First-principles data

AM05 gives the point defect Mg_V in corundum-type vanadium trioxide (6.25% Mg-doped) a density of states N(E) averaged over approximately E_F ± 0.4 eV of 0.789 states/eV per atom, a spin polarization ratio near the Fermi energy of 47.07 %, a total spin magnetic moment of the cell of 20.75 Bohr magnetons and a largest atomic spin magnetic moment of 1.481 Bohr magnetons. r²SCAN predicts that NbHf2Te6 in C2/m has a density of states N(E) averaged over approximately E_F ± 0.2 eV of 0.471 states/eV per atom. r²SCAN gives the point defect Cd_In (11-fold site) in In3Cu2 in P-3m1 (site fraction 1/18) a substitution energy of -0.17 eV. r²SCAN+D3(BJ)-ATM gives a neutral H interstitial in BeP2 in P21/c (24-atom cell, Be-rich) a defect formation energy of 1.78 eV. rev-vdW-DF2 predicts that Cu2AgPt in P4/mmm has a density of states N(E) averaged over approximately E_F ± 0.2 eV of 0.357 states/eV per atom and a ⟨v_F⟩ of 7.732 10⁵ m/s. GGA-PBEsol predicts that the (1 1 0) surface of ordered MgSe0.5Te0.5 in I-42d (13.1 Å thick film) has a surface energy γ of 0.42 J m⁻². SevenNet-0 (machine-learned potential) gives the point defect Pd_i^0 in Au10Pd2Ca in P-1 (26-atom supercell, elemental reference states) a defect formation energy of 0.64 eV. HSE03 predicts that a 2D sheet of Te2As2Se in R-3m (layer count 3) has a computed lowest direct bandgap of 1.003 eV.